{"compound": "clean (10-10) surface of GaN", "system": "reaction GeH4(g) → GeH3* + H* (dissociative adsorption; GeH3 goes to the N atom and H to the Ga atom) at two top atoms that face each other across a trough (bare Ga and bare N), lateral cell area of 1.32 nm²", "method": "r2SCAN+rVV10", "d(Ge–N) at the TS (bond formed) [Å]": 2.25, "d(H–Ga) at the TS (bond formed) [Å]": 1.72, "R(Ge-H) in the transition-state geometry, bond broken [Å]": 1.75, "minimum possible magnitude of the imaginary frequency at the saddle point [cm⁻¹]": 188}